Simulation summary

Calculations on trigonal ordered Hg0.5Mg0.5S [P3m1] with PBEsol yield an E_f of -0.8 eV atom⁻¹.